{"compound": "Cr3Si-type Ti3Pt", "method": "TM", "density of states N(E) averaged over approximately EF ± 0.2 eV [states/eV per atom]": 1.242}
{"compound": "FeCoPd6", "space_group": "P4/mmm", "method": "EAM (force field)", "C44 [GPa]": 87.24, "ν_VRH": 0.363, "longitudinal wave velocity of the polycrystalline aggregate [km/s]": 5.014, "transverse sound velocity vt of the polycrystalline aggregate [km/s]": 2.324, "elastic Debye temperature θD [K]": 323.4}
{"compound": "FePt2Ga", "space_group": "I4/mmm", "system": "-1% uniaxial strain along [001]", "method": "PBEsol", "mean ε_trans [%]": 0.359}
{"compound": "ZrICl", "space_group": "P1", "system": "Cm order", "method": "PET-MAD-S 1.6+D3(BJ) (machine-learned potential)", "cell volume per atom [Å³/atom]": 29}
{"compound": "ordered Cs0.5Rb0.5MgSb0.5P0.5", "space_group": "P-3m1", "method": "r²SCAN", "direction-averaged hole mass mh (harmonic mean) [m_0]": 0.338}
{"compound": "Ba3NbFe2S9", "space_group": "P-3m1", "system": "under an applied pressure of 1 GPa", "method": "PBEsol+DMFT", "highest long-lived on-site d-electron moment in the paramagnetic (PM) phase [Bohr magnetons]": 2.815, "instantaneous d-shell moment (maximum over sites) [Bohr magnetons]": 3.016}
{"compound": "ordered Sr0.5Ca0.5AgO2", "space_group": "C2/m", "method": "PBEsol+D3(BJ)", "remark": "doubtful: it includes the strain energy of another functional's geometry", "E − E(P-1 ordering) [meV/atom]": 18.88}
{"compound": "CsCaSbCl6", "space_group": "P312", "system": "under biaxial strain of +0.5% in the (0001) plane", "method": "HSE06", "cell volume per atom [Å³/atom]": 37}
{"compound": "Sc5Ga4", "space_group": "C2/m", "method": "HSE06", "calculated bandgap energy [eV]": 0.0}
{"compound": "ordered Hf0.75Ti0.25TaSi", "space_group": "Amm2", "method": "PBEsol", "density of states N(E) averaged over approximately EF ± 0.4 eV [states/eV per atom]": 0.507}
{"compound": "Au5Zn4Pb", "space_group": "P4/mmm", "method": "vdW-DF-cx", "remark": "doubtful: it includes the strain energy of another functional's geometry", "formation energy from the elements [eV per atom]": -0.2}
{"compound": "TiNbC", "space_group": "P3m1", "system": "P3m1 order with 25% unlike pairs", "method": "PBEsol", "cell volume per atom [Å³/atom]": 13}
{"compound": "Ti2CuAl", "space_group": "Pmmm", "system": "-1.5% biaxial strain in the (001) plane", "method": "PET-OMat-S (machine-learned potential)", "E_strained − E_unstrained [meV/atom]": 2.512, "average in-plane stress (tensile positive) [GPa]": -1.524}
{"compound": "MgAu2Al", "space_group": "Fm-3m", "method": "PET-OMAD-S (machine-learned potential)", "arithmetic mean of the Voigt and Reuss shear moduli [GPa]": 24.69, "Young's modulus E in the Hill approximation [GPa]": 68.66, "C11 [GPa]": 117.7, "C12 [GPa]": 97.83, "C44 [GPa]": 44.68, "ν_VRH": 0.390}
{"compound": "Pu4BiAs3", "space_group": "Pm-3m", "method": "PBEsol", "cell volume per atom [Å³/atom]": 26}
{"compound": "LaGaSbBi", "space_group": "C222_1", "method": "PBEsol", "calculated bandgap energy [eV]": 0.0}